DFT results

r2SCAN predicts that LaIr2Si2 (P4/nmm) has a magnetic moment of 0.00 μB/atom.
LDA predicts that BiSe (R3m) has a magnetic moment of 0.00 μB/atom.
r2SCAN predicts that FeTi2H2 (I4/mmm, #139) has a magnetic moment of 0.00 μB/atom.
r2SCAN+rVV10 predicts that Sn2CdBeAs4 (I-42m, #121) has a magnetic moment of 0.00 μB/atom.